With r²SCAN, we obtain for LaN2P (C2/c) a wavenumber of the most intense infrared band of 970 cm-1, an intensity of the strongest IR band of 2275 km/mol, a sum of IR intensities of 4602 km/mol and a wavenumber of the highest-lying longitudinal polar phonon of 1089 cm-1.
With r²SCAN, we obtain for the strontium silver scandium sulfide SrAgScS3 (P21/m) a wavenumber of the most intense infrared band of 168 cm-1, an intensity of the strongest IR band of 584 km/mol, a sum of IR intensities of 2837 km/mol and a wavenumber of the highest-lying longitudinal polar phonon of 346 cm-1.
Calculations on the rubidium magnesium hydride Rb2MgH4 (Pnma) with r²SCAN yield a wavenumber of the most intense infrared band of 544 cm-1, an intensity of the strongest IR band of 1788 km/mol, a sum of IR intensities of 8946 km/mol and a wavenumber of the highest-lying longitudinal polar phonon of 1380 cm-1.
Calculations on C8H4O4Sn (C2) with r2SCAN+rVV10 and r2SCAN yield a wavenumber of the most intense infrared band of 1572 cm-1, an intensity of the strongest IR band of 1343 km/mol, a sum of IR intensities of 5230 km/mol and a wavenumber of the highest-lying longitudinal polar phonon of 3208 cm-1.
With r²SCAN, we obtain for calcium erbium sulfide (Pnma) a wavenumber of the most intense infrared band of 197 cm-1, an intensity of the strongest IR band of 969 km/mol, a sum of IR intensities of 3412 km/mol and a wavenumber of the highest-lying longitudinal polar phonon of 341 cm-1.
With r2SCAN+rVV10 and r2SCAN, we obtain for F2GeOSn (C2/m) a wavenumber of the most intense infrared band of 584 cm-1, an intensity of the strongest IR band of 968 km/mol, a sum of IR intensities of 2841 km/mol and a wavenumber of the highest-lying longitudinal polar phonon of 697 cm-1.
Calculations on the strontium magnesium nitride SrMg2N2 (P-3m1) with r²SCAN yield a wavenumber of the most intense infrared band of 428 cm-1, an intensity of the strongest IR band of 2564 km/mol, a sum of IR intensities of 4388 km/mol and a wavenumber of the highest-lying longitudinal polar phonon of 604 cm-1.
With r²SCAN, we obtain for BaOSeZn (Cmcm) a wavenumber of the most intense infrared band of 483 cm-1, an intensity of the strongest IR band of 428 km/mol, a sum of IR intensities of 1829 km/mol and a wavenumber of the highest-lying longitudinal polar phonon of 625 cm-1.
Calculations on Nb12MoO33 (P1) with r²SCAN yield a wavenumber of the most intense infrared band of 737 cm-1, an intensity of the strongest IR band of 14051 km/mol, a sum of IR intensities of 107919 km/mol and a wavenumber of the highest-lying longitudinal polar phonon of 1009 cm-1.
With r²SCAN, we obtain for SSe3Zn4 (R3m) a wavenumber of the most intense infrared band of 212 cm-1, an intensity of the strongest IR band of 407 km/mol, a sum of IR intensities of 1623 km/mol and a wavenumber of the highest-lying longitudinal polar phonon of 329 cm-1.
Calculations on AuAsO4 (I-4) with r²SCAN yield a wavenumber of the most intense infrared band of 746 cm-1, an intensity of the strongest IR band of 2558 km/mol, a sum of IR intensities of 3765 km/mol and a wavenumber of the highest-lying longitudinal polar phonon of 855 cm-1.
Calculations on Ba2O2RuSe2 (C2/m) with r2SCAN and HSE06 yield a wavenumber of the most intense infrared band of 503 cm-1, an intensity of the strongest IR band of 2303 km/mol, a sum of IR intensities of 4545 km/mol and a wavenumber of the highest-lying longitudinal polar phonon of 632 cm-1.
Calculations on Ge3AsP2 (C2/m) with r2SCAN+rVV10 and r2SCAN yield a wavenumber of the most intense infrared band of 352 cm-1, an intensity of the strongest IR band of 219 km/mol, a sum of IR intensities of 660 km/mol and a wavenumber of the highest-lying longitudinal polar phonon of 380 cm-1.
Calculations on the calcium hafnium ruthenium oxide Ca2HfRuO6 (P21/c) with PBEsol+U yield a wavenumber of the most intense infrared band of 552 cm-1, an intensity of the strongest IR band of 1944 km/mol, a sum of IR intensities of 12466 km/mol and a wavenumber of the highest-lying longitudinal polar phonon of 728 cm-1.
Calculations on gadolinium digermanate (P1) with r2SCAN and HSE06 yield a wavenumber of the most intense infrared band of 677 cm-1, an intensity of the strongest IR band of 613 km/mol, a sum of IR intensities of 7581 km/mol and a wavenumber of the highest-lying longitudinal polar phonon of 866 cm-1.
Calculations on B2Ba2Mg2O10Te (Cmce) with r²SCAN yield a wavenumber of the most intense infrared band of 1193 cm-1, an intensity of the strongest IR band of 2740 km/mol, a sum of IR intensities of 11739 km/mol and a wavenumber of the highest-lying longitudinal polar phonon of 1405 cm-1.
Calculations on barium sulphate (Cmcm) with r²SCAN yield a wavenumber of the most intense infrared band of 1122 cm-1, an intensity of the strongest IR band of 913 km/mol, a sum of IR intensities of 3368 km/mol and a wavenumber of the highest-lying longitudinal polar phonon of 1201 cm-1.
With r²SCAN, we obtain for the silver zinc gallium sulfide AgZn2GaS4 (I-42m) a wavenumber of the most intense infrared band of 287 cm-1, an intensity of the strongest IR band of 851 km/mol, a sum of IR intensities of 2165 km/mol and a wavenumber of the highest-lying longitudinal polar phonon of 387 cm-1.
Calculations on the copper zinc tungsten oxide CuZnW2O8 (P1) with r2SCAN and HSE06 yield a wavenumber of the most intense infrared band of 744 cm-1, an intensity of the strongest IR band of 2346 km/mol, a sum of IR intensities of 12317 km/mol and a wavenumber of the highest-lying longitudinal polar phonon of 937 cm-1.
Calculations on olivine-type Ca2GeS4 with r2SCAN+rVV10 and r2SCAN yield a wavenumber of the most intense infrared band of 369 cm-1, an intensity of the strongest IR band of 310 km/mol, a sum of IR intensities of 2499 km/mol and a wavenumber of the highest-lying longitudinal polar phonon of 439 cm-1.
Calculations on β-iron disilicide with r²SCAN yield a wavenumber of the most intense infrared band of 339 cm-1, an intensity of the strongest IR band of 1000 km/mol, a sum of IR intensities of 4672 km/mol and a wavenumber of the highest-lying longitudinal polar phonon of 516 cm-1.
Calculations on LaYO3 (Ibca) with r²SCAN yield a wavenumber of the most intense infrared band of 327 cm-1, an intensity of the strongest IR band of 764 km/mol, a sum of IR intensities of 4405 km/mol and a wavenumber of the highest-lying longitudinal polar phonon of 589 cm-1.
Calculations on Ag2S3Te (Cc) with r²SCAN yield a wavenumber of the most intense infrared band of 304 cm-1, an intensity of the strongest IR band of 301 km/mol, a sum of IR intensities of 1263 km/mol and a wavenumber of the highest-lying longitudinal polar phonon of 367 cm-1.
Calculations on CrPS2Se2 (C2/m) with r2SCAN+rVV10 and HSE06 yield a wavenumber of the most intense infrared band of 422 cm-1, an intensity of the strongest IR band of 557 km/mol, a sum of IR intensities of 1586 km/mol and a wavenumber of the highest-lying longitudinal polar phonon of 600 cm-1.
Calculations on LaO6SbSr2 (R-3) with r²SCAN yield a wavenumber of the most intense infrared band of 350 cm-1, an intensity of the strongest IR band of 2178 km/mol, a sum of IR intensities of 8012 km/mol and a wavenumber of the highest-lying longitudinal polar phonon of 688 cm-1.
With r2SCAN+U and HSE06, we obtain for Fe2(SO4)3 (R-3) a wavenumber of the most intense infrared band of 1090 cm-1, an intensity of the strongest IR band of 6905 km/mol, a sum of IR intensities of 19165 km/mol and a wavenumber of the highest-lying longitudinal polar phonon of 1276 cm-1.
Calculations on FeAsO4 (Imma) with r2SCAN+U and HSE06 yield a wavenumber of the most intense infrared band of 878 cm-1, an intensity of the strongest IR band of 876 km/mol, a sum of IR intensities of 5161 km/mol and a wavenumber of the highest-lying longitudinal polar phonon of 990 cm-1.
Calculations on spinel CdCr2O4 (Fd-3m) with r2SCAN+U and HSE06 yield a wavenumber of the most intense infrared band of 456 cm-1, an intensity of the strongest IR band of 3169 km/mol, a sum of IR intensities of 4717 km/mol and a wavenumber of the highest-lying longitudinal polar phonon of 689 cm-1.
With r²SCAN, we obtain for BiScO4 (P2/c) a wavenumber of the most intense infrared band of 366 cm-1, an intensity of the strongest IR band of 1014 km/mol, a sum of IR intensities of 6171 km/mol and a wavenumber of the highest-lying longitudinal polar phonon of 689 cm-1.
Calculations on Ba4C4F2MgN8 (P21/c) with r²SCAN yield a wavenumber of the most intense infrared band of 2079 cm-1, an intensity of the strongest IR band of 3295 km/mol, a sum of IR intensities of 13785 km/mol and a wavenumber of the highest-lying longitudinal polar phonon of 2135 cm-1.
With r²SCAN, we obtain for half-Heusler AsIrZr a wavenumber of the most intense infrared band of 220 cm-1, an intensity of the strongest IR band of 369 km/mol, a sum of IR intensities of 701 km/mol and a wavenumber of the highest-lying longitudinal polar phonon of 238 cm-1.
With PBEsol+U, we obtain for FeHfF6 (Immm) a wavenumber of the most intense infrared band of 480 cm-1, an intensity of the strongest IR band of 700 km/mol, a sum of IR intensities of 2742 km/mol and a wavenumber of the highest-lying longitudinal polar phonon of 613 cm-1.